According to RPBE on r2SCAN+rVV10 geometries, a short-circuited Mo(110)/wurtzite Al$_{0.67}$Sc$_{0.33}$N(0001)/Mo(110) capacitor (8 cation planes thick, ordered alloy with zigzag chains of the rarer cation, bcc Mo strained to fit the film, abrupt single-domain model, with 1 N added for each outermost cation at its top interface, at the top electrode) (remark: the same calculation in r2SCAN+rVV10 missed its lab check; an electrode reconstructed; includes any change in the interface's bonding) has a change in electron barrier height on polarisation reversal (pointing away from the electrode minus towards it) of 0.07 eV.
At the LDA on r2SCAN+rVV10 geometries level, the Al(001)/P4mm-PbTiO$_{3}$(001)/Al(001) junction in short circuit (17 cation planes thick, ending in PbO, fcc Al strained to fit the film, abrupt single-domain model) (remark: the same calculation in r2SCAN+rVV10 missed its lab check; sensitive to the k-mesh; a band edge is near the Fermi level in r2SCAN+rVV10, so carriers may spill into the film; includes any change in the interface's bonding) shows a change in electron barrier height on polarisation reversal (pointing away from the electrode minus towards it) of 0.33 eV.
At the TASK on r2SCAN+rVV10 geometries level, a wurtzite-structured Al$_{0.75}$Sc$_{0.25}$N(0001) thin film with titanium-terminated TiB$_{2}$(0001) top and bottom electrodes shorted together (8-cation-plane alloy film, zigzag-chain minority-cation order, AlB$_{2}$-type TiB$_{2}$ strained to match, abrupt contacts, single-domain state) (remark: the same calculation in r2SCAN+rVV10 missed its lab check; the electrode is strained by up to 6.8%; includes any change in the interface's bonding) shows a change in electron barrier height on polarisation reversal (pointing away from the electrode minus towards it) of -0.55 eV.
At the r2SCAN+rVV10 level, an MFM capacitor at V = 0 (film: Pca21 Hf$_{0.5}$Zr$_{0.5}$O$_{2}$ (001), both electrodes: TiN (111) with Ti termination) (8 cation planes thick, ordered alloy, rock-salt TiN strained to fit the film, abrupt single-domain model, polarization counted from cubic fluorite, with 1/2 O removed for each outermost cation at its top interface, at the top electrode) (remark: this method missed its lab check; includes any change in the interface's bonding) shows a change in electron barrier height on polarisation reversal (pointing away from the electrode minus towards it) of 0.41 eV, an electron barrier change ΔΦ$_{n}$ upon switching, scaled to the thick-film limit (polarization away from the electrode minus toward it) of 0.46 eV and a λ$_{eff}$ of the electrode/film interface of 0.037 Å.
According to spin-polarized r2SCAN+rVV10 on geometries relaxed without spin, a short-circuited RuAl(001)/Al$_{0.67}$Sc$_{0.33}$N(0001)/RuAl(001) capacitor with a wurtzite film and Al-terminated electrodes (8-cation-plane alloy film, zigzag-chain minority-cation order, CsCl-type RuAl strained to match, abrupt contacts, single-domain state) (remark: the same calculation in r2SCAN+rVV10 missed its lab check; the electrode is strained by up to 5.5%; includes any change in the interface's bonding) has a change in electron barrier height on polarisation reversal (pointing away from the electrode minus towards it) of -0.04 eV.
According to r2SCAN+rVV10, a short-circuited Mo(110)/Hf$_{0.5}$Zr$_{0.5}$O$_{2}$(001)/Mo(110) capacitor with a polar Pca2_1 film (8 cation planes thick, ordered alloy, bcc Mo strained to fit the film, abrupt single-domain model, polarization counted from cubic fluorite, with Ta in place of all the outermost cations and 1/2 O added for each outermost cation at its top interface, at the bottom electrode) (remark: this method missed its lab check; includes any change in the interface's bonding) has a change in electron barrier height on polarisation reversal (pointing away from the electrode minus towards it) of 0.16 eV, an electron barrier change ΔΦ$_{n}$ upon switching, scaled to the thick-film limit (polarization away from the electrode minus toward it) of 0.18 eV and a λ$_{eff}$ of the electrode/film interface of 0.015 Å.
At the TASK on r2SCAN+rVV10 geometries level, a SrRuO$_{3}$/t-KNbO$_{3}$ (P4mm)/SrRuO$_{3}$ (001) junction with RuO$_{2}$-terminated electrodes at zero bias (short circuit) (monodomain ferroelectric of 17 cation planes with KO terminations, cubic-perovskite-type SrRuO$_{3}$ epitaxially strained to it, atomically sharp interfaces) (remark: the same calculation in r2SCAN+rVV10 missed its lab check; sensitive to spin; includes any change in the interface's bonding) shows a change in electron barrier height on polarisation reversal (pointing away from the electrode minus towards it) of 0.98 eV.
At the PBEsol with a finer k-mesh on r2SCAN+rVV10 geometries level, a SrIrO$_{3}$/t-KNbO$_{3}$ (P4mm)/SrIrO$_{3}$ (001) junction with IrO$_{2}$-terminated electrodes at zero bias (short circuit) (monodomain ferroelectric of 17 cation planes with KO terminations, cubic-perovskite-type SrIrO$_{3}$ epitaxially strained to it, atomically sharp interfaces) (remark: the same calculation in r2SCAN+rVV10 missed its lab check; sensitive to spin; a band edge may be pinned at the Fermi level; includes any change in the interface's bonding) shows a change in electron barrier height on polarisation reversal (pointing away from the electrode minus towards it) of 0.85 eV.